Calculated properties

- decomposition of surface-bound SiH$_{3}$OC(CH$_{3}$)(CHC(CH$_{3}$)(O)) to adsorbed acetylacetonate and adsorbed SiH$_{3}$ on molybdenum (321), acac: acetylacetonate: rev-vdW-DF2 (remark: this method missed its lab check; it probably has a faster way to split) transition-state energy referenced to the vapour-phase reactant -4.08 eV
- reaction RhCp(CO)2* → Rh(CO)2* + (Cp)* on Rh(111) precovered with 1.3 (Cp) per nm², slab cell with a surface area of 1.57 nm²: RPBE//rev-vdW-DF2 (remark: DFT didn't follow the whole path) transition-state energy referenced to the vapour-phase reactant -0.49 eV